DFT results

Within RPA, on RPBE's structures, the (0001) surface of InHf4N3 [P63/mmc] (sites: 1) is found to have an E_ads(H) from the RPA of -1.24 eV, an E_ads(N) from the RPA of -2.59 eV and an adsorption energy difference (H minus N) in the random phase approximation of 1.35 eV.

the Pd₂LaB₂C (112) surface [No. 139] was studied in r2SCAN, where its vacuum work function equals 3.64 eV.

SnSi₂O₆ [No. 15] was studied in HSE06, where its calculated smallest direct band-gap energy Eg,dir equals 5.33 eV and its bandgap calculated with spin–orbit coupling (SOC) equals 5.26 eV.

Within r2SCAN, the neutral V(O) defect in ScAsO₃ [No. 62] (at the O-rich extreme) is found to have a defect formation enthalpy ΔHf of 4.34 eV.

In₅TlS₆ [No. 11] was studied in r2SCAN, where its r2SCAN-calculated ε_inf equals 7.41.

Within HSE06, In2SeS [R3m] is found to have a calculated E_gap of 1.27 eV.

The (11-20) surface of Mg5NbRh6 [P-3m1] was studied in r2SCAN, where its vacuum work function equals 4.25 eV.

Within r2SCAN, Al₅Ir [No. 140] is found to have a total magnetic moment per atom of 0.00 μB/atom.

Within the study of a defect (r2SCAN, against HSE06's band edges), the Tl(Ni) defect in NiSi₆₄ [No. 166] is found to have a formation energy of the defect with the Fermi level at mid-gap, under growth conditions that favour it of 2.87 eV.

The (11-20) surface of CuPt-ordered GaAlAs2 [R3m] was studied in r2SCAN (remark: on (11−20), O next to Al, H to As), where its DFT-r2SCAN reaction barrier for H₂O dissociation from the adsorbed molecular precursor equals 0.59 eV, its ETS for H₂O dissociation in r2SCAN equals -0.73 eV and its E_ads(dissociated H₂O, adjacent fragments, r2SCAN) equals -1.46 eV.

Within r2SCAN, AlFe₈TaZr₂ [No. 160] is found to have a maximum local magnetic moment of 2.47 μ_B, a magnetization of 1.07 T, an absolute spin polarisation at the Fermi level of 3 % and an energetic preference for ferromagnetism over the lowest-lying alternative ordering of 89 meV per magnetic atom.

Within HSE06, HfTl₂S₃ [No. 11] is found to have a calculated smallest direct band-gap energy Eg,dir of 1.92 eV, a bandgap calculated with spin–orbit coupling (SOC) of 1.48 eV, a crystal density of 7.06 g/cm^3 and a decomposition energy ΔEd (compound minus competing phases) of -10 meV per atom.

Within r2SCAN, the (021) surface of La3RuGe3 [Cmcm] is found to have a r²SCAN adsorption energy E_ads of molecularly adsorbed CH₄ of -0.16 eV.

Sc5TiN6 [C2/m] was studied in revTPSS, where its average volume per atom equals 11.0 Å³ per atom.

Ni₃Fe₅ [No. 123] was studied in r2SCAN, where its enthalpy of formation equals -0.06 eV atom⁻¹.

CoCrO4 [Cmcm] was studied in r2SCAN+U, where its crystal density equals 4.07 g/cm^3 and its decomposition energy ΔEd (compound minus competing phases) equals -36 meV per atom. As measured, CoCrO4 (phase not stated) has a density of 4 g/cm³ (298 K).